DFT results

We ran RPBE//r2SCAN+rVV10 on the etch step (*Si)2(*SiCl)SiCl + HCl(g) → (*Si)2SiCl2 + *SiHCl (HCl breaking the Si-Si dimer bond) on Si(100)-(2×1), with one Cl on each dimer atom (1.18 nm² cell) (remark: not checked against measurements) and found that its adsorption energy before reaction (negative if bound) is 0.04 eV and its reaction energy (from the separated reactants to the product) is 0.84 eV.